Computed values

Substitutional Be on the Si site in zinc metasilicate (ZnSiO3) (space group Ibam) (1-in-8 replacement) was studied in DFT-PBEsol, where its net spin moment of the cell equals 2 μB and its largest spin moment on one atom equals 0.394 μB.
Within DFT-r2SCAN, Sc4BBr3Cl2 (space group P-1) is found to have a lattice constant a of 3.645 Å, a lattice constant b of 7.622 Å and a lattice constant c of 8.559 Å.
Within vdW-DF2, a film, in (100) orientation, of Hf2IrSi2 (approximately 8 Å thick, indexed in the ordered unit cell, with Ni on the outermost Ir sites) is found to have a density of states within about 0.2 eV of the Fermi level of 0.820 states/eV per atom.
ordered W0.4Mo0.6S1.8Se0.2 (space group Cm) was studied in DFT-r2SCAN, where its calculated smallest direct gap equals 1.645 eV.
Substitutional Cl on the S site (site 7 of 7) in ordered SnPtS3.5Se0.5 (space group Pm) (1-in-14 replacement) was studied in DFT (LDA) (remark: doubtful: the moment doesn't fit the electron count, so bands are partly filled on this k-mesh), where its net spin moment of the cell equals 0.779 μB and its largest spin moment on one atom equals 0.287 μB.
Cd2Zn2S3Se (space group R3m) was studied in mBEEF, where its mean electron effective mass equals 0.18 electron masses.
CoNi3Cu4 (space group P4mm) was studied in DFT-r2SCAN, where its lattice constant a equals 3.520 Å and its lattice constant c equals 7.109 Å.
A neutral Mg self-interstitial in KMg4Bi3 (space group P4/mmm) (cell size N_atoms = 32) was studied in DFT-r2SCAN, where its largest shift of a host atom equals 0.092 Å.
Within PBEsol+DMFT, RuCoCu2Al5(010) (space group Imm2) (thickness t = 6.2 Å) is found to have a calculated band gap of 0.00 eV.
Within MS-PBEl, the (010) face of cobalt(II) pyrophosphate (Co2P2O7) (space group P21/c) (thickness t = 14.5 Å) (remark: not the ground state) is found to have a calculated band gap of 1.80 eV.
The (010) face of aluminium oxide (Al2O3) (space group P21/c) (thickness t = 6.0 Å) was studied in mBEEF, where its ionization potential equals 8.03 eV.
Within GW (G0W0 from r²SCAN), MgNiO3 (space group R-3) is found to have a calculated widest gap near the Fermi level of 2.811 eV and a calculated gap between filled and empty levels of 2.811 eV.
Within SCAN+rVV10, the (100) surface of Cu2CdSiS4 (space group I-42m) (13.5 Å film) is found to have a calculated smallest direct gap of 1.227 eV. In the lab, bulk Cu2CdSiS4 (orthorhombic, Pmn21) shows a band gap of 2.45 eV.
In2Al2N3As (space group Pm) was studied in MS0, where its density of states within about 0.4 eV of the Fermi level equals 0.098 states/eV per atom.
Within DFT (LDA), Pb3SnSe2Te2 (space group Cm) is found to have a calculated smallest direct gap of 0.461 eV.
The (100) surface of NbMo2Al8 (space group C2/m) (4.5 Å film) was studied in DFT-HSE06, where its calculated band gap equals 0.00 eV.
The (101) surface of CoCuSn4 (space group P4/mmm) (3.6 Å film) was studied in HSE12s, where its density of states within about 0.2 eV of the Fermi level equals 0.521 states/eV per atom, its spin polarisation near the Fermi level equals 9.91 % and its largest spin moment on one atom equals 2.082 μB.
Within DFT-r2SCAN, substitutional Zn on the Li site in LiCa2NTe (space group P4/mmm) (1-in-6 replacement) (remark: doubtful) is found to have a substitution energy of 1.08 eV.
CdIn4As4Se(11-20) (space group R3m) (thickness t = 6.5 Å) was studied in DFT-HSE06, where its calculated smallest direct gap equals 1.383 eV.
A neutral Sb vacancy (site 2 of 8) in ordered In0.5Ga0.375Al0.125Sb (space group Pm) (32-atom cell, μi = μi(pure element)) was studied in DFT-PBEsol, where its formation energy equals 2.15 eV.
The (001) surface of MgY2F8 (space group C2/m) (8.6 Å film) was studied in HISS, where its ionization potential equals 10.42 eV.
Within r²SCAN+rVV10, MnPt4Co2Ni2 (space group Immm) is found to have a net magnetic moment of 1.13 μB per atom.
The (110) surface of In2AlP3 (space group Cmc21) (4.0 Å film) was studied in DFT-r2SCAN, where its surface energy equals 0.60 J/m².
Within r²SCAN+rVV10, a neutral Tl interstitial in TlAu3O6 (space group C2/m) (30-atom cell, from the pure elements) is found to have a formation energy of 2.48 eV.